InGaZnO4 [P2/m], Re on Ga's site, Ga and Zn ordered in rows, charge +1, spin 3/2, about C1 symmetry, nucleus: Ga with 5 O at 1.85 to 2.21 Å, 3.5 Å from the atom with the most spin; PBEsol on HSE06 geometries (remark: the isotropic part lacks core polarization); isotropic ⁶⁹Ga hyperfine coupling a: 115 MHz; axial ⁶⁹Ga hyperfine coupling b (A∥ = a + 2b): 2.36 MHz
wurtzite GaN [P63mc], Fe on Ga's site next to Ge on Ga's site, net spin 5 μB at charge +1 and 4 μB at charge 0; hybrid DFT (HSE06) (remark: such energies were too low in their lab check); vertical emission energy if radiative (electron capture at charge +1): 0.49 eV; vertical photoionization energy (electron release from charge 0): 1.57 eV; vertical emission energy if radiative (hole capture at charge 0): 1.65 eV; vertical photoionization energy (hole release from charge +1): 2.73 eV